Simulation summary

crystal	case	method	remark	segregation energy from a substitutional site in bulk IrAl (negative if bound) [eV]
Al-site Ta at the [1-10] symmetric tilt Σ3 (111) grain boundary in CsCl-type IrAl	most open Al substitutional site, solute coverage 1/0.62 nm⁻²	DFT (r2SCAN)	not checked against measurements	-2.34
Cl substituting for Ir at the coincidence interface of IrAl(110) with Ta-terminated WC-type TaN(0001)	solute at the most open of the Ir sites, 1.14 nm² of interface per solute, matching 9:16 surface unit cells, rotated 5.9°, TaN at -0.4% and -4.2% strain	DFT (r2SCAN)	not checked against measurements; an idealized interface, with no sites tried inside the TaN	-1.37